DFT results

crystal, space group, case, method, result
SrScAgTe₃, #11, "point defect Cd_{Ag}, site fraction 1/4", r²SCAN, lattice constant a 8.746 Å; lattice constant b 4.340 Å; lattice constant c 9.892 Å; mean distance from the doped site to its 6 nearest neighbours 2.880 Å; change in volume per atom 1.033 %
Pt₂Ag₃, #139, -, PBEsol, energy of formation 0.03 eV per atom
(010) RbCl₂F surface, #8, slab thickness = 6.9 Å, r²SCAN, surface energy 0.14 J/m²
Co8P8Te5Se3, P1, -, r2SCAN+rVV10, energy of formation -0.38 eV per atom